DFT results

RPBE on rescaled rev-vdW-DF2 geometries gives Hf in place of one Rh atom 1.8 Å below the Rh(100) surface (remark: the same calculation in rev-vdW-DF2 missed its lab check on pure metals) a substitution energy of Hf for Rh relative to bulk Hf and bulk Rh of -2.70 eV and an impurity segregation energy, E(this site) − E(same site type 3.7 Å deep) of -0.45 eV. r2SCAN+rVV10 on rescaled rev-vdW-DF2 geometries gives Ti in place of one Si atom in the top plane of the Si-terminated PtSi(011) surface (axes b < a < c) (remark: the same calculation in rev-vdW-DF2 missed its lab check on pure metals; magnetic, but relaxed without spin) a substitution energy of Ti for Si relative to bulk Ti and bulk Si of 0.43 eV and an impurity segregation energy, E(this site) − E(same site type 5.1 Å deep) of 0.21 eV. BEEF-vdW on rescaled rev-vdW-DF2 geometries predicts that Cl in place of one Si atom 0.6 Å below the Si-terminated hexagonal MoSi2(10-11) surface (off-site relaxation of Cl) (remark: the same calculation in rev-vdW-DF2 missed its lab check on pure metals) has an E_sub (Cl from HCl(g) − ½H2(g), Si to Si(s)) of -0.12 eV and an impurity segregation energy, E(this site) − E(same site type 4.5 Å deep) of -4.66 eV. BEEF-vdW on rescaled rev-vdW-DF2 geometries predicts that Ga in place of one Si atom in the top plane of the Si-terminated MnP-type RhSi(011) surface (b < a < c setting) (remark: the same calculation in rev-vdW-DF2 missed its lab check on pure metals) has a formation energy of substitutional Ga at the Si site relative to GaH3(g) − 3/2 H2(g) and Si(s) of -1.30 eV and an impurity segregation energy, E(this site) − E(same site type 4.2 Å deep) of -0.63 eV. rev-vdW-DF2 gives Mo in place of one Si atom 2.7 Å below the Si-terminated IrSi(011) surface (axes b < a < c) (remark: this method missed its lab check on pure metals; a whole plane shifted sideways, so it may depend on the slab's size) a substitution energy of Mo for Si relative to bulk Mo and bulk Si of 1.98 eV. r2SCAN+rVV10 on rescaled rev-vdW-DF2 geometries gives Ni_Co in CoSi(100) (Co/Si-terminated, site depth 0.9 Å) (remark: the same calculation in rev-vdW-DF2 missed its lab check on pure metals; the slab may have a lower magnetic state; the clean slab may be magnetic) a substitution energy (Ni taken from ferromagnetic solid Ni, Co returned to ferromagnetic solid Co) of -0.17 eV. RPBE on rescaled rev-vdW-DF2 geometries gives Zn substituting for one Ru atom 2.3 Å beneath the stepped Ru(10-15) surface (remark: the same calculation in rev-vdW-DF2 missed its lab check on pure metals) a substitution energy of Zn for Ru relative to bulk Zn and bulk Ru of 0.27 eV and an impurity segregation energy, E(this site) − E(same site type 3.9 Å deep) of -0.12 eV. r2SCAN+rVV10 on rescaled rev-vdW-DF2 geometries predicts that a single arsenic atom substituted into the copper lattice 3.6 Å beneath the (100) face (remark: the same calculation in rev-vdW-DF2 missed its lab check on pure metals) has a formation energy of substitutional As at the Cu site relative to AsH3(g) − 3/2 H2(g) and Cu(s) of -0.37 eV and an impurity segregation energy, E(this site) − E(same site type 5.4 Å deep) of 0.06 eV. BEEF-vdW on rescaled rev-vdW-DF2 geometries gives In_Mo in the outermost atomic layer of Mo(110) (remark: the same calculation in rev-vdW-DF2 missed its lab check on pure metals) a formation energy of substitutional In at the Mo site relative to InH3(g) − 3/2 H2(g) and Mo(s) of -3.11 eV and an impurity segregation energy, E(this site) − E(same site type 4.4 Å deep) of -2.15 eV. RPBE on rescaled rev-vdW-DF2 geometries gives Sb substituting for one Ir atom 0.7 Å beneath the stepped Ir(211) surface (off-site relaxation of Sb) (remark: the same calculation in rev-vdW-DF2 missed its lab check on pure metals; metastable, as the impurity lies lower away from the site) a formation energy of substitutional Sb at the Ir site relative to SbH3(g) − 3/2 H2(g) and Ir(s) of -2.02 eV and an impurity segregation energy, E(this site) − E(same site type 4.6 Å deep) of -2.43 eV. BEEF-vdW on rescaled rev-vdW-DF2 geometries gives Zr in place of one Al atom 5.8 Å below the Al-terminated RuAl(100) surface (remark: the same calculation in rev-vdW-DF2 missed its lab check on pure metals) a substitution energy of Zr for Al relative to bulk Zr and bulk Al of -0.06 eV. BEEF-vdW on rescaled rev-vdW-DF2 geometries gives a single nickel atom substituted into the tantalum lattice 2.2 Å beneath the (110) face (remark: the same calculation in rev-vdW-DF2 missed its lab check on pure metals) an E_f(Ni_Ta) referenced to solid Ta and FM bulk Ni of 0.35 eV and an impurity segregation energy, E(this site) − E(same site type 4.6 Å deep) of 0.32 eV. BEEF-vdW on rescaled rev-vdW-DF2 geometries gives substitutional C on one Al site 2.3 Å below the Al-terminated θ-CuAl2(001) surface (off-site relaxation of C) (remark: the same calculation in rev-vdW-DF2 missed its lab check on pure metals; a whole plane shifted sideways, so it may depend on the slab's size; metastable, as a structure with a displaced host atom lies lower) a formation energy of substitutional C at the Al site with respect to CH4(g) − 2 H2(g) and Al(s) of 3.54 eV and an impurity segregation energy, E(this site) − E(same site type 4.7 Å deep) of -0.09 eV. RPBE on rescaled rev-vdW-DF2 geometries gives Al_Ni in NiSi(111) (Ni/Si-terminated, site depth 0.5 Å) (b < a < c setting) (remark: the same calculation in rev-vdW-DF2 missed its lab check on pure metals) a formation energy of substitutional Al on the Ni site, referenced to solid Al and ferromagnetic solid Ni of 0.39 eV and an impurity segregation energy, E(this site) − E(same site type 4.0 Å deep) of -1.40 eV. rev-vdW-DF2 predicts that F_Ti in TiSi(210) (Si/Ti-terminated, site depth 0.4 Å) (axes b < c < a, F relaxes off the site) (remark: this method missed its lab check on pure metals) has an E_sub (F from HF(g) − ½H2(g), Ti to Ti(s)) of 1.03 eV and an impurity segregation energy, E(this site) − E(same site type 5.1 Å deep) of -2.83 eV. r2SCAN+rVV10 on rescaled rev-vdW-DF2 geometries gives one Mo-for-Si substitution 1.4 Å deep in NiSi2(111) with Si termination (remark: the same calculation in rev-vdW-DF2 missed its lab check on pure metals) a substitution energy of Mo for Si relative to bulk Mo and bulk Si of 1.53 eV and an impurity segregation energy, E(this site) − E(same site type 4.6 Å deep) of 0.43 eV. rev-vdW-DF2 predicts that W replacing one Ni atom at a depth of 0.7 Å in Ni-terminated δ-Ni2Si(100) (b < a < c setting) (remark: this method missed its lab check on pure metals; the clean slab may be magnetic) has a formation energy of substitutional W on the Ni site, referenced to solid W and ferromagnetic solid Ni of 2.28 eV. r2SCAN+rVV10 on rescaled rev-vdW-DF2 geometries predicts that In in place of one Al atom in the top plane of the Al(111) surface (remark: the same calculation in rev-vdW-DF2 missed its lab check on pure metals) has a formation energy of substitutional In at the Al site relative to InH3(g) − 3/2 H2(g) and Al(s) of -2.05 eV and an impurity segregation energy, E(this site) − E(same site type 4.7 Å deep) of -0.82 eV. rev-vdW-DF2 gives substitutional Ru at the Ti site 1.0 Å below the Si-terminated C54-TiSi2(111) surface (unit cell with a < b < c) (remark: this method missed its lab check on pure metals; the clean surface is partly reconstructed) a substitution energy of Ru for Ti relative to bulk Ru and bulk Ti of -0.03 eV and an impurity segregation energy, E(this site) − E(same site type 4.7 Å deep) of -0.77 eV. RPBE on rescaled rev-vdW-DF2 geometries predicts that Cl_Ti in Ti5Si3(0001) (Si/Ti-terminated, site depth 5.1 Å) (off-site relaxation of Cl) (remark: the same calculation in rev-vdW-DF2 missed its lab check on pure metals; not fully relaxed) has an E_sub (Cl from HCl(g) − ½H2(g), Ti to Ti(s)) of 2.56 eV. BEEF-vdW on rescaled rev-vdW-DF2 geometries predicts that substitutional Zn at a top-layer Si site of the Si-terminated NbSi2(10-12) surface (remark: the same calculation in rev-vdW-DF2 missed its lab check on pure metals) has a substitution energy of Zn for Si relative to bulk Zn and bulk Si of 0.97 eV and an impurity segregation energy, E(this site) − E(same site type 4.1 Å deep) of -0.23 eV. r2SCAN+rVV10 on rescaled rev-vdW-DF2 geometries gives Si-terminated TaSi2(10-12) with one Ta atom 3.3 Å below the surface replaced by Ru (remark: the same calculation in rev-vdW-DF2 missed its lab check on pure metals) a substitution energy of Ru for Ta relative to bulk Ru and bulk Ta of 0.46 eV and an impurity segregation energy, E(this site) − E(same site type 4.2 Å deep) of -0.29 eV. BEEF-vdW on rescaled rev-vdW-DF2 geometries gives substitutional Ni at a top-layer Al site of the Al-terminated Al3Ti(110) surface (remark: the same calculation in rev-vdW-DF2 missed its lab check on pure metals) an E_f(Ni_Al) referenced to solid Al and FM bulk Ni of 0.46 eV and an impurity segregation energy, E(this site) − E(same site type 5.4 Å deep) of 0.01 eV. RPBE on rescaled rev-vdW-DF2 geometries predicts that C_Ti in the outermost atomic layer of Ti(0001) (off-site relaxation of C) (remark: the same calculation in rev-vdW-DF2 missed its lab check on pure metals; magnetic, but relaxed without spin; a whole plane shifted sideways, so it may depend on the slab's size) has a formation energy of substitutional C at the Ti site with respect to CH4(g) − 2 H2(g) and Ti(s) of 1.43 eV.